With transition-state theory on HSE06-D3(BJ)//r2SCAN+rVV10, we obtain for the reaction BuCCH → C6H9* + H* (by C-H scission, opening one of the surface's Si-O bonds; BuCCH = 1-hexyne) on OH-terminated amorphous SiO2 (4.1 OH nm⁻²) (1.45 nm² periodic slab, gas held at 10 Pa) (remark: r2SCAN+rVV10 missed its lab check on sticking probabilities; a higher saddle may lie on the way; one patch of a glass that a learned potential made; the slab has a lower form; with estimated vibrations) a log10[k(250 °C)/s⁻¹] for the adsorbed precursor state reacting of -8.2.